Calculated properties

## otherwise H-covered Si(110), band of the bend of SiH bonded to three Si (4 modes per cell) at the reacting site before the step Si2H5* → SiH* + SiH4(g) (at two bonded surface atoms (Si-Si2H5 and Si-H)), 1.3 nm² cell
PBEsol results
mean harmonic wavenumber weighted by IR intensity: 589 1/cm

## Mo [Im-3m], Mo-site Bi impurity at the edge dislocation (b = 1/2⟨111⟩), dislocation with b = 1/2⟨111⟩ lying along ⟨112⟩ in the (110) slip plane, defect–image distance 7.7 Å along the line
PBEsol results
remark: the same calculation in r2SCAN missed its lab check in other metals
dislocation binding energy Eb (Eb > 0 means attraction): 1.77 eV